Task: estimate the r2SCAN meta-GGA result for an O vacancy holding one H in amorphous In-Zn oxide (In:Zn = 1:5) (remark: a learned potential made the glass; not checked against measurements; the RPA puts such levels lower in energy; leaves out sites that trap nothing; some of its traps are shallow in r2SCAN, and may ionise in a larger cell).
Answer: standard deviation of the (+1/-1) charge transition level over sites 0.30 eV and spread (1σ) of the +1/-1 defect transition level over sites, once any downhill hop has occurred in each charge state 0.30 eV

Q: What does r2SCAN+rVV10 give for one Ar atom in amorphous Si40O40N18C10H14 cell representing SiOCN with 11 at.% H (static geometry at the minimum-energy site of one simulation cell, centre 2.83 Å from the closest atom of the guest-free glass, closest contact Ar···H = 2.83 Å) (remark: the glass is a bond-switching model)?
A: The guest harm. vib. freq. (highest, glass fixed) is 50 cm-1, the 2nd highest harmonic frequency of the guest (host atoms fixed) is 40 cm-1 and the 3rd highest harmonic vibrational wavenumber of the guest in the rigid glass is 20 cm-1.

Q: What does rev-vdW-DF2 give for HfCl4 adsorbate on the clean (111) surface of silver (non-dissociative adsorption, θ = 0.87 nm⁻²) (remark: the same calculation in r2SCAN+rVV10 missed its lab check)?
A: The adsorption energy (negative if bound) is -0.36 eV.

Q: What does transition-state theory on optB88-vdW//r2SCAN+rVV10 give for the reaction MoOF4 → MoF4* + O* at a full inhibitor layer of acetic acid (bound by AcOH → C2H3O2* + ½ H2; 7.4 per nm²) on W(110) (clean surface) (surface cell area 1.48 nm², p = 10 Pa) (remark: not checked against measurements; each molecule is taken to wait as the bound ion; from a constrained structure, not a true saddle; the adsorbed precursor is ionized, so this holds only at about one per cell; the inhibitors move aside, over an unknown barrier; the product can fall back, so it assumes a further step that takes 1 s; with estimated vibrations)?
A: The common logarithm of the net per-site reaction rate in s⁻¹ at 250 °C, competition from other reactions ignored is -16.0, the common logarithm of the net per-site reaction rate in s⁻¹ at 400 °C, competition from other reactions ignored is -12.2 and the common logarithm of the net per-site reaction rate in s⁻¹ at 550 °C, competition from other reactions ignored is -10.2.

Q: What does r2SCAN+rVV10 give for wurtzite GaN doped with 25% Sc on the cation sites ((0001) film, in-plane biaxial strain -2%, a single quasi-random Ga36Sc12N48 configuration, best (lowest) unconstrained path found for reversing P in 48 f.u.) (remark: not checked against measurements)?
A: The ferroelectric switching energy barrier is 103.4 meV per formula unit.

Task: estimate the r2SCAN+rVV10 result for layered hexagonal GaN co-doped with 25 cat% Mg and 25 cat% Si, held flat (fully relaxed, single Ga24Mg12Si12N48 SQS).
Answer: cell volume normalized per cation site 21.12 Å3 and ratio of the c to the a lattice parameter 1.344

Task: estimate the rev-vdW-DF2 result for Ag_Cu in Cu(111) (site depth 2.1 Å) (remark: this method missed its lab check on pure metals).
Answer: substitutional formation energy E_form (Ag supplied by solid silver, Cu removed to solid copper) 0.45 eV and ΔE_seg (this site minus the equivalent site at 4.1 Å depth) 0.00 eV

Task: estimate the r2SCAN meta-GGA result for an O vacancy in amorphous In-Zn oxide (In:Zn = 1:3) (mean over O sites bonded to 3 Zn) (remark: a learned potential made the glass; not checked against measurements).
Answer: energy referenced to the average over O sites, charge +2 -0.11 eV

Task: estimate the r2SCAN meta-GGA result for interstitial H near the SiO2/4H-SiC interfaces on both polar faces (1.2 Å into the amorphous SiO2 from interface 1, the Si face, (0001), of 4H-SiC against SiO2, bonded to 1 C at charge +2, bonded to 1 Si at charge -1) (remark: one site in one model; includes a wider rearrangement of the stack; the same calculation in HSE06 missed its lab check).
Answer: effective Hubbard correlation energy U of the defect at charge +1 1.84 eV and effective Hubbard correlation energy U of the defect at charge 0 1.15 eV

Task: estimate the rev-vdW-DF2 on r2SCAN+rVV10 geometries result for one He atom in hydrogenated amorphous silicon carbide (SiC:H) with 42% H (modelled as Si40C44H60) (remark: not checked against measurements; the glass is a bond-switching model).
Answer: median activation energy of permeability for 5 model cells (peak of the lowest-barrier path across the glass, gas-phase reference) 0.61 eV and median diffusion activation energy ED (5 cells, maximum along the most favourable pathway through the glass, measured from the most stable site) 0.64 eV

Q: What does LAK on r2SCAN geometries give for an O atom (bonded to 1 In, 1 Ga and 2 Zn; 2.86 Å from the defect) at interstitial H (charge -1; as a hydroxyl; nearest metals Ga at 2.5 Å, In at 2.6 Å, Zn at 2.8 Å, Zn at 2.9 Å and In at 3.1 Å) in amorphous-phase InGaZnO4 (remark: such values missed their lab check; a learned potential made the glass; it may ionize in a larger cell; metals trap two of the electrons, and in HSE06 such forms are almost never as stable as charge +1)?
A: The ¹⁷O quadrupole coupling constant (C_Q) is -1.38 MHz.

Task: estimate the HSE06 at r2SCAN's lattice result for an interstitial N atom (N(i)) in diamond cubic silicon (charge 0, Cs symmetry, local vibrational mode: the 3rd highest of 4, mostly of atoms other than the defect's N).
Answer: vibrational wavenumber in the harmonic approximation using a cell with 64 sites and a single k point 547 cm-1

Q: What does r2SCAN meta-GGA give for an Au-for-Ti substitution (Au(Ti)) in TiAlN2 (space group I41/amd) (chemically ordered alloy)?
A: The QTAIM atomic charge q(Au) is 0.33 e, the magnetic moment on the Au atom is 0.0 μB, the defect relaxation volume is 9.4 Å3, the shortest Au-N interatomic distance is 2.18 Å, the shortest Au-Ti interatomic distance is 2.80 Å and the shortest Au-Al interatomic distance is 2.81 Å.

Task: estimate the r2SCAN+rVV10 result for the reaction Si-H* + MoO2Cl2 → Si-MoO2Cl* + HCl (ligand exchange on a hydrogen-ended surface) on Si0.5Ge0.5 (100) (2x1, H termination, 1 H/dimer atom) (1.22 nm² supercell) (remark: not checked against measurements; one random arrangement of the alloy).
Answer: reactant adsorption energy (negative if bound) -0.46 eV, E(separated products) − E(separated reactants) 0.62 eV, product-complex energy relative to the separated reactants (products adsorbed, not yet desorbed) 0.29 eV and energy of desorption of the gaseous product 0.33 eV

Q: What does r2SCAN meta-GGA give for a Zn atom (neighbours O at 1.94, 2.01 and 2.35 Å; nearest metal Zn at 2.74 Å; 2.86 Å from the defect) with the most spin in its sphere at an O vacancy holding one H (charge 0; as H on metal; the missing O was bonded to 1 Ga and 3 Zn; nearest metals Ga at 1.9 Å, Zn at 2.4 Å, Zn at 2.6 Å, Ga at 2.8 Å and Zn at 2.9 Å) in amorphous Ga-Zn oxide (Ga:Zn = 1:1) (remark: a learned potential made the glass; this form is never the stable one in HSE06)?
A: The integrated s spin density within the atom's PAW sphere is 0.075 electrons, the p-projected spin density integrated over the atomic PAW sphere is 0.053 electrons and the d component of the site-projected spin magnetisation (PAW sphere) is 0.004 electrons.

Q: What does RPBE give for the Σ9 (110) twist grain boundary in bcc Mo (remark: not checked against measurements)?
A: The work of separation is 4.21 J/m2.

Q: What does r2SCAN meta-GGA give for an O atom (bonded to 2 In and 1 Zn; 3.55 Å from the defect) at interstitial H (charge -1; as a hydroxyl; nearest metals Ga at 2.4 Å, Zn at 2.6 Å, In at 2.7 Å, Ga at 2.8 Å and In at 2.9 Å) in amorphous In-Ga-Zn oxide (In:Ga:Zn = 3:2:1) (remark: not checked against measurements; a learned potential made the glass; it may ionize in a larger cell; metals trap two of the electrons, and in HSE06 such forms are almost never as stable as charge +1; without the cell's charged background, about 0.2 eV higher per unit of positive charge; with the core hole its sign may differ)?
A: The initial-state O 1s core-level shift (CLS) from the mean O binding energy in the defect-free film is 0.14 eV and the initial-state ΔBE(O 1s) vs. the same atom without the defect is 0.11 eV.

Q: What does PBE0-D3(BJ)//ωB97X-D3(BJ) give for the gas-phase dissociative ionization e⁻ + MgH(vinyl) → Mg(vinyl) + H⁺ + 2 e⁻ (remark: not checked against measurements)?
A: The thermochemical threshold at 0 K is 16.41 eV.

Q: What does ωB97M-V/SMD//B3LYP-D4 give for the third intermediate in the aqueous cleavage of the Si-O bond of SiF3-OSiH3 (a cluster model of SiO2) by water (helped by NH3) (3 further explicit waters, etchant at 1 mol/L, associative path; at this point: adduct)?
A: The Wiberg index of the scissile Si–O bond to the leaving group is 0.55, the IAO charge on the central Si atom is 1.94 e and the IAO partial charge of the leaving oxygen atom is -1.01 e.

Task: estimate the DD-PBE0 on HSE06 geometries result for a Mg-for-Si substitution (Mg(Si)) in 4H-silicon carbide (4H polytype, charge -1, spin 1/2, on the quasi-cubic site of Si, about Cs symmetry, nucleus: C with 4 Si at 1.87 to 1.90 Å, 5.92 Å from the atom with the most spin, mean of 2 alike).
Answer: ¹³C isotropic hyperfine parameter a_iso 1.96 MHz, dipolar ¹³C hyperfine coupling constant T (A∥ = a_iso + 2T) 2.97 MHz and Voronoi atomic spin population ρ 0.025 electrons

Task: estimate the ωB97X-D3(BJ) result for gaseous IO2⁻ (singlet, anion of: iodine dioxide).
Answer: harmonic frequency ω_1 (of 3 modes, lowest first) 259 cm-1, harmonic frequency ω_2 (of 3 modes, lowest first) 746 cm-1 and harmonic frequency ω_3 (of 3 modes, lowest first) 758 cm-1

Q: What does r2SCAN + SOC + Boltzmann transport with a constant mean free path give for half-Heusler HfRuSb (cell and coordinates from the r²SCAN meta-GGA) (remark: not checked against measurements)?
A: The orbital contribution to the transverse MR ratio (3-axis avg., B·λ = 100 T·nm) is 0.52 %, the orbital contribution to the transverse MR ratio (3-axis avg., B·λ = 1000 T·nm) is 20 %, the orbital magnetoresistance with field parallel to current (average of three axes, B times mean free path = 100 T nm) is 0.41 % and the orbital magnetoresistance with field parallel to current (average of three axes, B times mean free path = 1000 T nm) is 14 %.

Q: What does transition-state theory on HSE06-D3(BJ)//r2SCAN+rVV10 give for pentanenitrile adsorbed on amorphous SiO2 with 4.1 OH per 100 Å² of surface (surface cell area 1.45 nm², p = 10 Pa) (remark: not checked against measurements; one patch of a glass that a learned potential made; the slab has a lower form)?
A: The log10 of the fractional coverage of physisorbed or chemisorbed intact molecules in equilibrium with the gas at 250 °C, not counting reactions is -2.1.

Task: estimate the binary-encounter-Bethe (BEB) theory on Hartree-Fock orbitals with an ωB97M-V threshold result for gaseous CCl3O (name: trichloromethoxy radical).
Answer: peak electron-impact total ionization cross section (TICS) 11.3 Å²